{"formula": "Bi25FeO39", "sg": "R3", "xc": "r²SCAN+U", "electron band mass [m_0]": 0.90}